crystal	space group	theory	E_f [eV per atom]
intermetallic NbMn6Os3	R32, rhombohedral	DFT (r2SCAN)	-0.1
NiPdF4 (nickel palladium fluoride)	P21, monoclinic	r2SCAN+U	-1.8
CoGaTaS5 (cobalt gallium tantalum sulfide)	P-3m1, trigonal	r2SCAN+rVV10	-0.8
Ni3PtO5 (nickel platinum oxide)	Pm, monoclinic	r2SCAN+U	-1.0